DFT results

tetragonal YTe$_{2}$ [P4/nmm, No. 129], r2SCAN structure / r2SCAN + SOC + Boltzmann transport with a constant relaxation time (remark: the same calculation in r2SCAN missed its lab check on Hall coefficients for a constant mean free path; without dispersion, so weakly bound layers or chains may lie too far apart; may not be converged; so anisotropic that a polycrystal's value can lie far from the mean; numerically unsure, as it hardly conducts in one direction) / low-field Hall coefficient R$_{0}$ for H ∥ a at T = 295 K -23.3 ×10⁻¹⁰ m³/C / initial slope dρ_H/dB of the ordinary Hall resistivity at 295 K for B ∥ c (negative if electron-like) 0.619 ×10⁻¹⁰ m³/C / direction-averaged ordinary low-field Hall coefficient R$_{H}$ at 295 K (negative for electrons) -15.3 ×10⁻¹⁰ m³/C
rock-salt YSe [Fm-3m], r2SCAN structure / HSE06 + Boltzmann transport with a constant mean free path (remark: the same calculation in r2SCAN missed its lab check; the lattice has imaginary phonons at 295 K in one or more functionals) / ordinary Hall coefficient R$_{0}$ in the weak-field limit at 295 K (negative for electron-like carriers) -2.32 ×10⁻¹⁰ m³/C
monoclinic NbTe$_{2}$ [C2/m, No. 12], r2SCAN structure, axes b < c < a / PBEsol + Boltzmann transport with a constant relaxation time (remark: the same calculation in r2SCAN missed its lab check on Hall coefficients for a constant mean free path; without dispersion, so weakly bound layers or chains may lie too far apart; so anisotropic that a polycrystal's value can lie far from the mean) / direction-averaged ordinary low-field Hall coefficient R$_{H}$ at 295 K (negative for electrons) 4.32 ×10⁻¹⁰ m³/C
tetragonal LuNi$_{4}$P$_{2}$ [P4$_{2}$/mnm, No. 136], r2SCAN structure / r2SCAN + Boltzmann transport with a constant relaxation time (remark: this method missed its lab check on Hall coefficients for a constant mean free path) / low-field Hall coefficient R$_{0}$ for H ∥ a at T = 295 K 3.76 ×10⁻¹⁰ m³/C / initial slope dρ_H/dB of the ordinary Hall resistivity at 295 K for B ∥ c (negative if electron-like) 8.58 ×10⁻¹⁰ m³/C / direction-averaged ordinary low-field Hall coefficient R$_{H}$ at 295 K (negative for electrons) 5.37 ×10⁻¹⁰ m³/C